K3ZnBr5 in I4/mcm by r2SCAN+rVV10 → mean electron effective mass 0.41 m_e
GaLaO4Sr in No. 63 by r2SCAN → distance to the next valence band 0.00 eV
Mn3(SeO3)3·H2O in No. 2 by r2SCAN+U shifted to the HSE06 gap → refractive index at long wavelengths 1.77, electronic permittivity 3.14, refractive index at 589 nm 1.81, birefringence at long wavelengths 0.085, birefringence at 589 nm 0.091, Abbe number 33
In3NO3 in No. 166 by r2SCAN → mean Bader charge (In) 1.82 e, mean Bader charge (O) -1.31 e, mean Bader charge (N) -1.53 e
cubic ITl by r2SCAN+rVV10 → shear modulus 10.8 GPa, Young's modulus 28.0 GPa, Poisson ratio 0.30, density 7.50 g/cm³, hydrostatic bulk modulus 23.5 GPa, universal anisotropy index 0.18; vs measured: density 7.45 g/cm³ (cubic, calculated from unit cell); ITl (Cmcm): bulk modulus 17.1 GPa
LaRb2ScSe4 in No. 10 by r2SCAN+rVV10 → electron density of states mass 1.2 m_e, effective density of conduction states at 300 K 3.5e+19 per cm³, distance to the next conduction band 0.10 eV, hole mass 0.79 m_e, hole density of states mass 1.1 m_e, effective density of valence states at 300 K 2.7e+19 per cm³
Ti2Pd3Cu2 in C2/m by r2SCAN → reflectance (450 nm) 52 %, reflectance (550 nm) 55 %, reflectance (633 nm) 54 %, reflectance (650 nm) 54 %
La2ZnMnO6 in P21/c by r2SCAN+U → mean electron effective mass 2.20 m_e
Pb9As4S15 in R3m by r2SCAN+rVV10 shifted to the HSE06 gap → calculated onset above band gap 0.13 eV, onset of direct absorption at 10 per μm 2.52 eV, direct absorption at 589 nm 0.00 per μm, efficiency of an ideal solar cell 0.5 μm thick by direct absorption 15.1 %
Cl6InPbV in No. 149 by r2SCAN+U+rVV10 → net magnetic moment 0.22 μB/atom
Br6CaCe2 in No. 12 by HSE06 → calculated least direct gap 1.10 eV
Hf3TiV8 in No. 8 by r2SCAN → magnetisation 0.24 T, spin polarisation at Fermi level -11 %
InS3Sb in No. 62 by r2SCAN+rVV10 → electron density of states mass 0.78 m_e, effective density of conduction states at 300 K 1.7e+19 per cm³, distance to the next conduction band 0.28 eV, hole mass 1.4 m_e, hole density of states mass 4.7 m_e, effective density of valence states at 300 K 2.5e+20 per cm³
half-Heusler CoSnTa by r2SCAN → energy above hull 0.0 meV/atom, cohesive energy 5.56 eV/atom, density 11.48 g/cm³, formation energy with spin-orbit coupling -0.246 eV/atom
AgIn6Sn in No. 2 by r2SCAN → unscreened plasma energy of free electrons 6.00 eV, least unscreened plasma energy over polarisations 5.64 eV, lowest plasmon 11.06 eV, plasmonic quality −ε1/ε2 at 633 nm 1.6, sunlight absorbed by an opaque piece 17 %, daylight through a 10 nm film 19 %
CrVAsO6 in P42nm by r2SCAN+U → net magnetic moment 0.00 μB/atom
Nb2Ta4Ti5 in No. 2 by r2SCAN → electrons per atom (filled shells, Ti 3d) 2.9, band centre from the Fermi level (filled shells, Ti 3d) -1.12 eV, electrons per atom (filled shells, Ta 5d) 4.1, band centre from the Fermi level (filled shells, Ta 5d) -1.69 eV, electrons per atom (filled shells, Nb 4d) 4.4, band centre from the Fermi level (filled shells, Nb 4d) -1.62 eV
Nb2Pd9Sb in No. 123 by r2SCAN → mean Bader charge (Nb) 1.50 e, mean Bader charge (Pd) -0.37 e, mean Bader charge (Sb) 0.33 e
Cl6CsIn2Np in No. 146 by r2SCAN+rVV10 → sizes of spin moments (with spin-orbit coupling, Np) 3.53 μB, net spin moment (with spin-orbit coupling) 3.88 μB per formula unit
CaCu2Ga2Sc in No. 164 by r2SCAN → bulk modulus 72 GPa
CuGaMn in No. 194 by r2SCAN → plasma frequency 3.84 eV, rms Fermi velocity 5.32 ×10⁵ m/s, resistivity times mean free path 18.8 ×10⁻¹⁶ Ω m², lowest plasma frequency 3.48 eV, highest plasma frequency 4.48 eV, resistivity times mean free path along best axis 14.1 ×10⁻¹⁶ Ω m²
I3RbV in No. 185 by r2SCAN+U+rVV10 → energy above hull 2 meV/atom, density 4.58 g/cm³, formation energy with spin-orbit coupling -1.129 eV/atom
Ga4PtRuSc2 in No. 38 by r2SCAN → mean Bader charge (Sc) 1.61 e, mean Bader charge (Ru) -1.28 e, mean Bader charge (Pt) -1.68 e, mean Bader charge (Ga) -0.06 e
Ni3InAs in Pmmn by r2SCAN → absorption of a small sphere in water (400 to 700 nm) 18 μm²/μm³, absorption of a small sphere in water (700 to 1350 nm) 6.1 μm²/μm³